Computed values

Within r2SCAN on HSE06 geometries, the B-Ni pair (B(Si)–Ni(i)) in Si-I (charge 0, spin 1/2, about Cs symmetry, nucleus: Si with 4 Si at 2.35 to 2.37 Å, 4.68 Å from the atom with the most spin) (remark: another electronic state than HSE06's; the isotropic part lacks core polarization) is found to have an isotropic part of the ²⁹Si hyperfine tensor of -1.94 MHz and an anisotropic HF interaction constant b for ²⁹Si (defined by A∥ = a + 2b) of -2.05 MHz. Within PBEsol on HSE06 geometries, the complex formed by Be incorporated on the Si sublattice and vanadium incorporated on the Si sublattice in 4H-SiC (4H polytype, charge 0, spin 1/2, on the hexagonal site of Si and the quasi-cubic site of Si, about C1 symmetry, nucleus: Si with 4 C at 1.86 to 1.90 Å, 1.86 Å from the atom with the most spin, the 3rd highest in isotropic coupling's size of 3 such) (remark: the isotropic part lacks core polarization) is found to have an isotropic part of the ²⁹Si hyperfine tensor of 15.8 MHz and an anisotropic HF interaction constant b for ²⁹Si (defined by A∥ = a + 2b) of -0.16 MHz. The C-Si pair (C(N)–Si(N)) in β-Si3N4 (charge -1, spin 1/2, on the N site with 3 Si at a mean 1.73 Å and the N site with 3 Si at a mean 1.73 Å, about C1 symmetry, nucleus: Si with 3 N at 1.73 to 1.74 Å and 1 Si at 2.19 Å, 3.55 Å from the atom with the most spin) was studied in HSE06 (remark: this charge is never the stable one; the isotropic part lacks core polarization), where its isotropic part of the ²⁹Si hyperfine tensor equals -67.0 MHz and its anisotropic HF interaction constant b for ²⁹Si (defined by A∥ = a + 2b) equals -3.09 MHz.